Simulation summary

Task: estimate the r²SCAN+rVV10 result for a free-standing (0001) film of 4 cation layers cut from hexagonal (P-3m1) La2O3 (indexed on a 3.9 × 3.9 × 6.1 Å cell, 2×2 cell, with 3 NH3 taken up on each face per 53 Å² cell) (remark: not checked against measurements).
Answer: mean NH₃–cation bond distance for surface NH₃ with 1 cation neighbour 2.85 Å, net Bader charge averaged over surface NH₃ units each bonded to 1 metal ion -0.01 e, avg. bond length of surface O (CN = 3) 2.37 Å, mean QTAIM charge of surface O with 3 nearest-neighbour cations -1.37 e, avg. bond length of surface O (CN = 4) 2.48 Å and mean QTAIM charge of surface O with 4 nearest-neighbour cations -1.36 e